Computed values

Neutral Al on the In site (site 1 of 2) in ordered In0.6Al0.4Sb [#8] (pure-element reservoirs, 30-atom supercell) was studied in HSE06 (remark: doubtful: it includes the strain energy of another functional's geometry), where its defect formation enthalpy ΔH_f equals -0.07 eV.
The (110) face of AlCuGe [#216] (6.1 Å thick film) was studied in TM, where its average DOS within approximately ±0.2 eV of the Fermi level equals 0.461 states/eV per atom.